Computed values

ωB97M-V//ωB97X-D3(BJ) predicts that the gas-phase dissociative ionization e⁻ + Zr(NMe2)2(OH) → Zr(NMe2)2⁺ + OH + 2 e⁻ (remark: not checked against measurements) has a thermodynamic threshold (T = 0 K) of 11.08 eV. B2GP-PLYP-D3(BJ)//ωB97X-D3(BJ) predicts that the gas-phase electron–Sn(O)H collision process yielding the SnH⁺ fragment ion, a neutral O atom and 2 free electrons (remark: not checked against measurements) has a thermodynamic threshold (T = 0 K) of 10.68 eV. PBE0-D3(BJ)//ωB97X-D3(BJ) predicts that the gas-phase dissociative ionization e⁻ + AlF3(PMe3) → AlF2(PMe3) + F⁺ + 2 e⁻ (remark: not checked against measurements) has a thermodynamic threshold (T = 0 K) of 24.25 eV. PBE0-D3(BJ)//ωB97X-D3(BJ) predicts that the reaction GeBrI(g) + e⁻ → GeBr⁻(g) + I(g) (remark: not checked against measurements) has a thermodynamic threshold (T = 0 K) of 1.39 eV.